Simulation summary

r²SCAN+rVV10 predicts that a free-standing (011) film of 8 cation layers cut from polar orthorhombic (Pca21) ZrO2 (polar axis c, with 1 × (O replaced by 2 F) on each face per 38 Å² cell, faces named by its polarization as cut) (remark: not checked against measurements; the film left that phase as it relaxed, and what it became depends on the search) has an area-normalized excess energy ΔE/2A (average of both faces, relative to the crystal and free HF and H$_{2}$O at 0 K) of 0.609 J m⁻², an energy with respect to the bulk monoclinic (P21/c) phase and isolated HF and H$_{2}$O molecules at 0 K of 214.5 meV per cation and a vacuum level difference between the polar faces (positive minus negative) of -0.11 eV.
LDA on r²SCAN+rVV10 geometries gives a freestanding (011)-oriented HfO$_{2}$ thin film 8 cation layers thick, cut from the ferroelectric orthorhombic Pca2_1 phase (polar axis c, with 1 × (3 O replaced by 2 N) on each face per 37 Å² cell) (remark: not checked against measurements; includes the effect of the field from its faces' net charge) an area-normalized excess energy ΔE/2A (average of both faces, relative to the crystal and free NH$_{3}$ and H$_{2}$O at 0 K) of 3.842 J m⁻² and an energy with respect to the bulk monoclinic (P21/c) phase and isolated NH$_{3}$ and H$_{2}$O molecules at 0 K of 1161.8 meV per cation.
one-shot HSE06 on r²SCAN+rVV10 orbitals and geometries predicts that an isolated slab with 8 metal-atom layers built from bulk P42/nmc Hf$_{0.5}$Zr$_{0.5}$O$_{2}$ in the (112) orientation (indexed on a 3.6 × 3.6 × 5.2 Å cell, Hf and Zr in alternate planes, with 5 H2O taken up on each face per 37 Å² cell) (remark: not checked against measurements; the film left that phase as it relaxed, and what it became depends on the search) has a slab energy in excess of the bulk crystal and free H$_{2}$O at 0 K, divided by the total area of both surfaces of -0.892 J m⁻² and an excess energy over the bulk monoclinic (P21/c) polymorph and free H$_{2}$O molecules at 0 K of -129.2 meV per cation.